DFT results

When triclinic SbAlTe3(100) [P-1] (8.1 Å thick layer) is calculated with DFT-PBEsol, the VBM depth below vacuum is 5.3 eV.
We ran DFT-r2SCAN on tetragonal Co2CaB2N(100) [I4/mmm] (6.9 Å thick layer) and found that its electron work function is 3.8 eV.
We ran DFT (LDA) on Ag8Cu [P-31m] (remark: doubtful: it includes the strain energy of another functional's geometry) and found that its E_f is 0.1 eV atom⁻¹.
We ran TM on cubic GaAl3Cu4Ag4Ti4 [P-43m] (remark: doubtful: it includes the strain energy of another functional's geometry) and found that its E_f is -0.1 eV atom⁻¹.
We ran HSEsol on the (10-11) surface of hcp Ru [P63/mmc] (10.2 Å film) and found that its DOS near EF (about ±0.2 eV) is 0.790 states/eV per atom.
We ran DFT-PBEsol on hexagonal BiAgCa(10-10) [P6_3mc] (4.2 Å thick layer) and found that its VBM depth below vacuum is 4.1 eV.
When rhombohedral Li4NaNBr2(11-20) [R-3m] (9.5 Å thick layer) is calculated with DFT-HSE06, the VBM depth below vacuum is 4.0 eV.
When the (100) surface of LaRhGa3 [I4mm] (4.3 Å film) is calculated with DFT-PBEsol, the electron work function is 4.0 eV.
When tetragonal GaMnV [I4mm] is calculated with DFT-PBEsol, the cell volume per atom is 12 A^3/atom.
When a neutral Pd vacancy (site 2 of 4) in Ba2Pd3As3 [Immm] (32-atom cell) is calculated with DFT-PBEsol, the DOS near EF (about ±0.4 eV) is 0.343 states/eV per atom.
When Mg6SSe5 [C2/m] is calculated with GAM, the Debye temperature from elastic constants is 370.2 K.
We ran DFT-PBEsol on rhombohedral Zn2Cd3S2Se3(11-20) [R3m] (6.1 Å thick layer) and found that its electron affinity χ is 4.0 eV.
When the (110) surface of BaPdS2 [Cmcm] (11.3 Å film) is calculated with DFT-r2SCAN, the VBM depth below vacuum is 3.4 eV.
We ran DFT-HSE06 on tetragonal YLa4Mg3(110) [P4/mmm] (10.9 Å thick layer) and found that its DOS near EF (about ±0.2 eV) is 0.909 states/eV per atom.
We ran DFT-r2SCAN on monoclinic Al3Ga3P5As [P2] and found that its a-axis lattice constant is 5.502 Å, its b lattice parameter is 5.497 Å and its c lattice constant is 8.698 Å.
When gold on the nickel site (AuNi) (site 7 of 7) in monoclinic Ni7IrGeSi7 [Pm] (site fraction 1/14) is calculated with DFT-r2SCAN, the ΔE_sub is 1.6 eV.